Calculations on the fluorinated (110) face of rutile-phase SnO2 with, per square nanometer, 4.7 terminal and 4.7 bridging fluorine atoms and an additional 6.2 adsorbed HF (1.29 nm^2 surface supercell) with r²SCAN+rVV10 (remark: a rebuilt layer, which a real surface needn't reach; from a provisional projection; sensitive to the slab's thickness) yield a mean ICOHP of the intact back bonds to F, O before the modification (lifted surface Sn bonded to 3 F of the added atoms) of -4.30 eV and a mean ICOHP of the intact back bonds to F, O after the modification (lifted surface Sn bonded to 3 F of the added atoms) of -4.14 eV.
Calculations on a rearranged F-bearing amorphous HfO2 surface in which 2.5 O atoms per nm² have each been replaced by 2 F (1.20 nm^2 surface supercell) with r²SCAN+rVV10 (remark: a rebuilt layer, which a real surface needn't reach; from a provisional projection; one patch of a glass that a learned potential made; the slab may be too thin) yield an initial average ICOHP of the back bonds to fluorine and oxygen left intact by the modification, for surface hafnium that binds 2 of the introduced fluorine atoms of -4.77 eV and an avg. ICOHP of intact Hf–F/Hf–O back bonds, after modification, surface Hf with 2 added F of -4.78 eV.
With r²SCAN+rVV10, we obtain for a rearranged form of fluorinated β-Ga2O3(010), with terminal F and bridging F, after replacing 0.7 O per nm² by 2 F each (1.37 nm² cell) (remark: from a provisional projection) an initial average ICOHP of the back bonds to fluorine and oxygen left intact by the modification, for surface gallium that binds 1 of the introduced fluorine atoms of -4.69 eV and an avg. ICOHP of intact Ga–F/Ga–O back bonds, after modification, surface Ga with 1 added F of -4.49 eV.
With r²SCAN+rVV10, we obtain for a rearranged form of fluorinated wurtzite ZnO(10-10), with F, after replacing 1.5 O per nm² by 2 F each (1.34 nm² cell) (remark: a rebuilt layer, which a real surface needn't reach; from a provisional projection) an initial average ICOHP of the back bonds to fluorine and oxygen left intact by the modification, for surface zinc that binds 1 of the introduced fluorine atoms of -1.70 eV and an avg. ICOHP of intact Zn–F/Zn–O back bonds, after modification, surface Zn with 1 added F of -1.65 eV.
With r²SCAN+rVV10, we obtain for fluorinated m-ZrO2(001), 7.5 bridging F nm⁻², after an uptake of 0.9 HF nm⁻² (1.07 nm^2 surface supercell) (remark: from a provisional projection) an initial average ICOHP of the back bonds to fluorine and oxygen left intact by the modification, for surface zirconium that binds 1 of the introduced fluorine atoms of -4.61 eV and an avg. ICOHP of intact Zr–F/Zr–O back bonds, after modification, surface Zr with 1 added F of -3.76 eV.